DFT results

Formula & System & Functional & Remark & ⁶⁷Zn C_Q [MHz] \\
\hline
amorphous In-Zn oxide (In:Zn = 5:1) & Zn atom (bonded to 3 O; to 4 O without the defect; 3.83 Å from the defect) at interstitial H (charge -1; as a hydroxyl; nearest metals Zn at 2.4 Å, In at 2.6 Å, In at 2.6 Å, In at 2.7 Å and In at 2.9 Å) & LAK on r2SCAN geometries & such values missed their lab check; a learned potential made the glass; metals trap two of the electrons, and in HSE06 such forms are almost never as stable as charge +1; includes a lasting rearrangement of the glass & -15.1 \\